[HSE06 on r2SCAN geometries] amorphous oxide with a metal composition of In:Ga:Zn = 4:2:3, O atom (bonded to 3 In and 1 Zn; 3.93 Å from the defect) at interstitial H (charge -1; as a hydroxyl; nearest metals In at 2.6 Å, In at 2.7 Å, In at 3.0 Å, Zn at 3.0 Å and In at 3.2 Å) (remark: such values missed their lab check; a learned potential made the glass; metals trap two of the electrons, and in HSE06 such forms are almost never as stable as charge +1; the sign means little, as η is near 1): ¹⁷O quadrupole coupling constant (C_Q) = 2.16 MHz
[r2SCAN+rVV10] NiCp2 adsorbed on amorphous HfO2 with 6.7 OH per nm², coverage 0.84 per nm², intact (remark: one small patch, and a learned potential made the glass): surface preparation energy (distortion to the adsorption geometry) = 0.03 eV, distortion energy of the adsorbate, E_dist,ads = 0.02 eV, adsorbate-surface interaction energy relative to the deformed fragments = -1.07 eV, E_ads,nl (nonlocal dispersion part of the adsorption energy) = -0.61 eV
[r2SCAN+rVV10] (0001) surface of ruthenium with every fcc hollow occupied by one hydrogen atom, surface Ru atom (bonded to 2 H and 9 Ru, and to O of the adsorbate; level with the adsorbate-free surface's top heavy atom; one of 3 alike) beside reacted CF3COOH (turned into C2H2F3O2 (with H from the slab, on Ru)), surface coverage 0.99 nm⁻² (remark: other products may be lower): shortest Ru-H bond distance = 1.88 Å, length of the longest ruthenium–hydrogen bond = 1.90 Å, shortest Ru–Ru bond length = 2.61 Å, longest Ru–Ru bond length = 2.74 Å, surface–adsorbate Ru–O bond length = 2.19 Å
[RPBE//r2SCAN+rVV10] initially clean w-ZnO(10-10) with 4.5 × 10¹⁴ adsorbed H atoms/cm², reaction 1/2 H2(g) → H(surface), cell area 1.34 nm² (remark: not checked against measurements): mean differential reaction energy over the range from zero to this coverage = -0.16 eV, mean energy of reaction for raising the coverage from 1.5 per nm² to this value = -0.14 eV
[DD-r2SCAN] α-quartz SiO2 (P3221), Cd on Si's site, net spin 1 μB at charge +1 and 0 μB at charge 0 (remark: it has rearranged away from the named sites; the same atoms are lower as another defect; such values missed their lab check): classical (Franck-Condon) emission energy for radiative electron capture at charge +1 = 5.64 eV, E_opt (vertical), electron photoionization to the conduction band from charge 0 = 8.93 eV, vertical photoluminescence energy for hole capture at charge 0 = 1.65 eV, vertical optical transition energy for hole ionization at q = +1 = 4.94 eV
[r2SCAN with half a core hole] amorphous InGaZnO4, O atom (of a hydroxyl; neighbours Zn at 2.00 Å (which has 4 O), Zn at 2.03 Å (4 O), Zn at 2.04 Å (4 O); H at 0.978 Å; 0.98 Å from the defect) at interstitial H (charge +1; as a hydroxyl; nearest metals Zn at 2.3 Å, Zn at 2.6 Å, Zn at 2.6 Å, Zn at 2.7 Å and Ga at 2.8 Å), broadened by 1 eV, energy scale aligned to the experimental peak of ZnO (remark: such values missed their lab check; a learned potential made the glass): O K-edge absorption onset at a cross section of 0.25 Mb = 533.87 eV, center of gravity of the O K-edge absorption from 528 to 548 eV = 540.40 eV, O K-edge XAS peak position (1st of 2 peaks) = 539.4 eV, energy of the 2nd of 2 peaks in the O K-edge XANES = 541.4 eV
[r2SCAN] SrNi3Ge2 (P63/mmc) (remark: not checked against measurements): G/A (ballistic) across (0001) = 0.138 ×10¹⁵ S/m², G/A (ballistic) across (10-10) = 0.717 ×10¹⁵ S/m², G/A (ballistic) across (11-20) = 0.698 ×10¹⁵ S/m², G/A (ballistic) across (10-11) = 0.698 ×10¹⁵ S/m², direction-averaged specific Sharvin conductance = 0.567 ×10¹⁵ S/m²
[r2SCAN on HSE06 geometries] 4H-silicon carbide, point defect B_{C}, 4H polytype, charge +1, spin 1, on the quasi-cubic site of C, about Cs symmetry, nucleus: Si with 4 C at 1.88 to 1.90 Å, 3.21 Å from the atom with the most spin (remark: the ground state is unsure): Voronoi atomic spin population ρ = 0.008 electrons
[harmonic transition-state theory on rev-vdW-DF2] H transfer to the surface (SiH3Cl* → SiH2Cl* + H*) on the Si-terminated (112) slab of tetragonal MoSi2 with a preadsorbed O layer of 12.1 atoms nm⁻², A = 1.24 nm² (remark: this method missed its lab check on clean surfaces' barriers; the layer has a lower arrangement that the search missed; the surface itself rearranges; may include a further rebuilding of the surface): log10 of the unblocked reaction probability per gas-surface encounter at 300 °C (no blocking by the layer) = -10.6
[optB88-vdW//rev-vdW-DF2] reaction Mo(N(CH3)2)2* → Mo(CH3NCH2)(N(CH3)2)* + H* on Mo(111) (remark: this method puts whole depositions too far uphill): reaction energy for separately adsorbed reactants and products = -0.06 eV
[ωB97M-V//r2SCAN+rVV10] CoCl2 surface with (10-14) orientation, reaction Co(hfac)2* → Co vacancy + Co(hfac)2(g) at a top Co atom (originally bonded to 5 Cl), cell area 1.49 nm² (remark: not checked against measurements; another spin state is close in energy; crowded by its periodic images): ΔE_des of the etch product = 2.01 eV
[r2SCAN + dilute-defect thermodynamics] orthorhombic titanium monosilicide (#62), Si-rich by 0.2 at.% (remark: this method missed its lab check on diffusion in compounds; a lower path may exist; uses lower magnetic states in which it wasn't relaxed): Arrhenius activation energy of Da for the Ti antisite-vacancy pair at 300 °C, including defect formation and migration = 13.51 eV
[HSE06-D3(BJ)//r2SCAN+rVV10] hydroxylated monoclinic ZrO2 (-111) surface with a bridging OH density of 4.5 nm⁻², reaction MoOCl4 → MoOCl3* + Cl*, supercell area of 1.33 nm² (remark: r2SCAN+rVV10 missed its lab check on barriers; includes a rearrangement of the surface): activation energy Ea referenced to the adsorbed state = 0.98 eV
[HSE06-D3(BJ)//r2SCAN+rVV10] H-precovered Si(001)-(2×1), reaction site excepted, with one Ge atom in the subsurface directly under the site, reaction Si2H6(g) → SiH3* + SiH3* (dissociative adsorption) at the two atoms of one dimer (bare Si and bare Si), surface supercell of 2.36 nm² (remark: not checked against measurements): adsorption energy before reaction (negative if bound) = -0.64 eV, product energy referenced to the separated reactants = -2.86 eV
[rev-vdW-DF2] SiN(CH3)2 adsorbed on Si-terminated Mo3Si(110): adsorbate net charge from Bader charge analysis = -0.46 e, work-function difference between the surface with and without the adsorbate, one adsorbate per 1.35 nm² = -0.53 eV, ω_max of the adsorbate (harmonic) = 3020 cm⁻¹
[PBE0-D3(BJ)//ωB97X-D3(BJ)] electron ionization of gaseous VCl3(SH) with neutral loss of VCl3 to leave SH⁺ and 2 free electrons (remark: not checked against measurements): minimum energy thermochemically required for the reaction at 0 K = 12.60 eV
[HSE06-D3(BJ)//r2SCAN+rVV10] amorphous Al2O3 with 7.2 OH/nm², inhibitor layer of butanoic acid (bound by nPrCOOH + OH* → C4H7O2* + H2O), supercell area of 1.11 nm² (remark: r2SCAN+rVV10 missed its lab check on layers' densities and losses; one patch of a glass that a learned potential made; the slab has a lower form): reaction energy per added molecule from 0 to 0.9 per nm² = -0.83 eV, reaction energy per added molecule from 0.9 to 1.8 per nm² = -0.91 eV, reaction energy per added molecule from 1.8 to 2.7 per nm² = -0.64 eV, reaction energy per added molecule from 2.7 to 3.6 per nm² = -0.40 eV, reaction energy per added molecule from 3.6 to 4.5 per nm² = -0.14 eV, reaction energy per added molecule from 4.5 to 5.4 per nm² = 0.62 eV
[PBEsol] Si (001) (2×1 phase, H-capped elsewhere), band of the Ge-H stretch of GeH bonded to Ge and two Si (one mode per cell) at the reacting site after the step SiH4(g) → SiH3* + H* (at the two atoms of one dimer (bare Ge and bare Ge)), simulation cell of 2.4 nm² (remark: the product may have lower forms): harmonic frequency = 2007 cm⁻¹
[r2SCAN] wz-Al0.67Sc0.33N:Zn,Si with 2.08% Zn and 2.08% Si as percentages of all cation sites, zero stress, one Al30Sc16SiZnN48 special quasirandom structure (SQS): ε11^S (static, ⊥ c) = 9.53, static dielectric constant along c at fixed strain = 13.16
[r2SCAN] amorphous In-Zn mixed oxide with a molar In-to-Zn ratio of 1:5, Zn atom (neighbours O at 1.93, 1.94, 2.04 and 2.10 Å; nearest metal Zn at 2.79 Å), non-defective cell, melt-quench realization 2 (remark: not checked against measurements; a learned potential made the glass): initial-state ΔBE(Zn 1s) vs. the Zn mean in the defect-free film = 0.04 eV
[rev-vdW-DF2] dissociation of adsorbed COOH into adsorbed CO2 and H on Rh(211): O-H bond length in the transition state (breaking bond) = 1.43 Å, imaginary frequency of the transition state (magnitude, rigid slab) = 1157 cm⁻¹, Q_ads^TS (Bader, net) = -0.42 e, zero-point energy correction to the forward activation energy = -0.24 eV
[r2SCAN] the Si adatom on Si-terminated C49 ZrSi2(021), ideal cut (remark: not checked against measurements; another, rearranged cut of this plane is lower; this ideal face wouldn't be stable in equilibrium): hTST prefactor for jumps in the [100] direction = 12 THz, imaginary frequency of the transition state for diffusion along [100] (absolute value) = 2.3 THz
[harmonic transition-state theory on r2SCAN+rVV10//rev-vdW-DF2] N(CH3)2 loss from AlH2(N(CH3)2)* to give AlH2* + N(CH3)2* on tungsten (110) (remark: the same calculation in rev-vdW-DF2 missed its lab check on barriers): base-10 logarithm of the forward reaction rate constant in s⁻¹ at 200 °C = 7.7, base-10 logarithm of the forward reaction rate constant in s⁻¹ at 300 °C = 8.7, base-10 logarithm of the forward reaction rate constant in s⁻¹ at 400 °C = 9.5, log10 of the site-normalized backward rate constant in s⁻¹ at unit coverages, 300 °C = 7.6, base-10 logarithm of the reactive sticking coefficient at 300 °C = 0.0
[r2SCAN+rVV10] HfCl4 adsorbate on the clean (110) face of rutile-structured SnO2, not dissociated, surface concentration 0.78E14 cm-2 (remark: partly dissociated, with a bond stretched by over 18%; at best metastable, as a reacted form is lower in r2SCAN+rVV10): Q_Bader(adsorbate), net = 0.10 e, ΔE_vac on adsorption = 0.61 eV